Simulation summary

According to ωB97M-V//ωB97X-D3(BJ), the gas-phase dissociative electron attachment e⁻ + InMe(NiPr2) → In(NiPr2) + CH3⁻ (remark: not checked against measurements) has a thermochemical threshold at 0 K of 0.72 eV.

At the B2GP-PLYP-D3(BJ)//ωB97X-D3(BJ) level, the gas-phase dissociative ionization e⁻ + GaMeF → GaF⁺ + CH3 + 2 e⁻ (remark: not checked against measurements) shows a thermochemical threshold at 0 K of 11.22 eV.

At the r2SCAN-D4//ωB97X-D3(BJ) level, electron-impact cracking of SeOBr₂ gas to SeBr₂⁺ + O + 2e⁻ (remark: not checked against measurements) shows a thermochemical threshold at 0 K of 12.59 eV.

According to r2SCAN-D4//ωB97X-D3(BJ), the gas-phase dissociative electron attachment e⁻ + GaBr3(PMe3) → GaBr3⁻ + PMe3 (remark: not checked against measurements) has a thermochemical threshold at 0 K of -0.54 eV.

According to r2SCAN-D4//ωB97X-D3(BJ), the gas-phase dissociative ionization e⁻ + C6H5Cl → Ph⁺ + Cl + 2 e⁻ (parent molecule: chlorobenzene) has a thermochemical threshold at 0 K of 12.26 eV.

At the r2SCAN-D4//ωB97X-D3(BJ) level, the gas-phase dissociative electron attachment e⁻ + EtCOMe → CH3CH2C(O)CH2⁻ + H (parent molecule: 2-butanone) (remark: not checked against measurements) shows a thermochemical threshold at 0 K of 2.26 eV.

According to PBE0-D3(BJ)//ωB97X-D3(BJ), dissociative ionization of gaseous RuO₂H₂ by electron impact to give rearranged Ru(O)H₂⁺, neutral O and 2 outgoing electrons (remark: not checked against measurements) has a thermochemical threshold at 0 K of 13.07 eV.

According to B2GP-PLYP-D3(BJ)//ωB97X-D3(BJ), the gas-phase dissociative ionization e⁻ + GaBr3(NHMe2) → GaBr2(NHMe2)⁺ + Br + 2 e⁻ (remark: not checked against measurements) has a thermochemical threshold at 0 K of 10.13 eV.

According to r2SCAN-D4//ωB97X-D3(BJ), the gas-phase dissociative electron attachment e⁻ + PH2(iPr) → PH2⁻ + iPr (remark: not checked against measurements) has a thermochemical threshold at 0 K of 1.38 eV.

At the PBE0-D3(BJ)//ωB97X-D3(BJ) level, the gas-phase dissociative ionization e⁻ + Si(iBu)F2 → SiF2⁺ + iBu + 2 e⁻ (remark: not checked against measurements) shows a thermochemical threshold at 0 K of 12.40 eV.

At the PBE0-D3(BJ)//ωB97X-D3(BJ) level, the gas-phase dissociative electron attachment e⁻ + Br2 → Br⁻ + Br (parent molecule: bromine) (remark: not checked against measurements) shows a thermochemical threshold at 0 K of -1.29 eV.

At the ωB97M-V//ωB97X-D3(BJ) level, the reaction GeH₃F(g) + e⁻ → GeH₂F⁻(g) + H(g) (remark: not checked against measurements) shows a thermochemical threshold at 0 K of 1.48 eV.

At the CCSD(T)//ωB97X-D3(BJ) level, the gas-phase ion-pair formation e⁻ + SiCpH2 → SiCpH⁺ + H⁻ + e⁻ (remark: not checked against measurements) shows a thermochemical threshold at 0 K of 9.00 eV.

According to r2SCAN-D4//ωB97X-D3(BJ), the loss of Cl⁻ from TaH₂Cl₃ on gas-phase electron attachment to leave neutral TaH₂Cl₂ (remark: not checked against measurements) has a thermochemical threshold at 0 K of 0.76 eV.

At the CCSD(T)//ωB97X-D3(BJ) level, the gas-phase dissociative ionization e⁻ + Se(tBu)Cl → Se(tBu) + Cl⁺ + 2 e⁻ (remark: not checked against measurements) shows a thermochemical threshold at 0 K of 15.61 eV.

According to PBE0-D3(BJ)//ωB97X-D3(BJ), the process YBr₂(g) + e⁻ → YBr(g) + Br⁺(g) + 2e⁻ (remark: not checked against measurements) has a thermochemical threshold at 0 K of 16.25 eV.

At the B2GP-PLYP-D3(BJ)//ωB97X-D3(BJ) level, the gas-phase dissociative ionization e⁻ + IrOF2 → IrOF + F⁺ + 2 e⁻ (remark: not checked against measurements) shows a thermochemical threshold at 0 K of 20.45 eV.

At the CCSD(T)//ωB97X-D3(BJ) level, the reaction IrCl(CO)(g) + e⁻ → Ir(CO)⁺(g) + Cl⁻(g) + e⁻ (remark: not checked against measurements) shows a thermochemical threshold at 0 K of 8.45 eV.

According to B2GP-PLYP-D3(BJ)//ωB97X-D3(BJ), electron-impact cracking of C₂H₃Cl gas to CH₂CCl⁺ + H + 2e⁻ (parent molecule: chloroethylene) (remark: this method's mean absolute error is over its lab check's limit) has a thermochemical threshold at 0 K of 12.66 eV.

According to CCSD(T)//ωB97X-D3(BJ), the loss of Cl⁻ from ZrCl₃I on gas-phase electron attachment to leave neutral ZrCl₂I (remark: not checked against measurements) has a thermochemical threshold at 0 K of 1.36 eV.

At the ωB97M-V//ωB97X-D3(BJ) level, the gas-phase dissociative ionization e⁻ + HfF4(NMe3) → HfF3(NMe3)⁺ + F + 2 e⁻ (remark: not checked against measurements) shows a thermochemical threshold at 0 K of 12.38 eV.

At the r2SCAN-D4//ωB97X-D3(BJ) level, the gas-phase ion-pair formation e⁻ + SiF(OMe) → Si(OMe)⁺ + F⁻ + e⁻ (remark: not checked against measurements) shows a thermochemical threshold at 0 K of 9.50 eV.

At the ωB97M-V//ωB97X-D3(BJ) level, the gas-phase dissociative electron attachment e⁻ + AlH(NMe2) → Al(NMe2) + H⁻ (remark: not checked against measurements) shows a thermochemical threshold at 0 K of 0.86 eV.

According to CCSD(T)//ωB97X-D3(BJ), the gas-phase dissociative electron attachment e⁻ + ReO2Me → Re(O)Me + O⁻ (remark: not checked against measurements; some of this molecule's thresholds have a large triples correction) has a thermochemical threshold at 0 K of 5.50 eV.

According to PBE0-D3(BJ)//ωB97X-D3(BJ), the reaction SiClBrI₂(g) + e⁻ → SiBrI₂⁻(g) + Cl(g) (remark: not checked against measurements) has a thermochemical threshold at 0 K of 1.16 eV.

At the CCSD(T)//ωB97X-D3(BJ) level, electron-impact cracking of CrOBr gas to CrBr⁺ + O + 2e⁻ (remark: not checked against measurements; some of this molecule's thresholds have a large triples correction) shows a thermochemical threshold at 0 K of 13.31 eV.

At the r2SCAN-D4//ωB97X-D3(BJ) level, the gas-phase dissociative electron attachment e⁻ + BiMe3 → BiMe2⁻ + CH3 (remark: not checked against measurements) shows a thermochemical threshold at 0 K of 1.17 eV.

At the r2SCAN-D4//ωB97X-D3(BJ) level, the gas-phase ion-pair formation e⁻ + ZnCl(StBu) → ZnCl⁻ + StBu⁺ (rearranged) + e⁻ (remark: not checked against measurements) shows a thermochemical threshold at 0 K of 7.53 eV.

At the CCSD(T)//ωB97X-D3(BJ) level, the gas-phase dissociative ionization e⁻ + GeMe(NMe2) → GeMe⁺ + NMe2 + 2 e⁻ (remark: not checked against measurements) shows a thermochemical threshold at 0 K of 10.40 eV.

At the PBE0-D3(BJ)//ωB97X-D3(BJ) level, the gas-phase dissociative electron attachment e⁻ + Sn(OH)(Me-amd) → Sn(Me-amd)⁻ (rearranged) + OH (Me-amd: N,N'-dimethylacetamidinato) (remark: not checked against measurements; a ground state's spin is unsure) shows a thermochemical threshold at 0 K of 3.66 eV.

According to ωB97M-V//ωB97X-D3(BJ), the loss of Cl⁻ from LuOCl on gas-phase electron attachment to leave neutral LuO (remark: not checked against measurements) has a thermochemical threshold at 0 K of 0.97 eV.

At the PBE0-D3(BJ)//ωB97X-D3(BJ) level, the gas-phase dissociative ionization e⁻ + Ga(AsH3) → Ga + AsH3⁺ + 2 e⁻ (remark: not checked against measurements) shows a thermochemical threshold at 0 K of 9.95 eV.